Simulation summary

1. Cd(pyrazine)(triazine)NbOF5: r2SCAN-D4 binding energy E_b of adsorbed CO₂ 47.8 kJ mol⁻¹, binding energy E_b of adsorbed C₂H₂ 48.4 kJ mol⁻¹, binding energy E_bind for Xe 30.7 kJ mol⁻¹